Computed values

1. an O vacancy near the interface of amorphous Al2O3 on bixbyite In2O3(001), 0.1 Å into the amorphous Al2O3 from interface 1: TASK (remark: one site in one model; a nearby site is lower; a lower state of another sort isn't counted; includes a wider rearrangement of the stack; a lower structure may be missing; the same calculation in HSE06 missed its lab check) E(+2/0) − E_V in bixbyite In2O3 2.28 eV